First-principles data

According to DFT-HSE06, UWN4 (P4/mmm) has a ΔE_f of -0.4 eV per atom.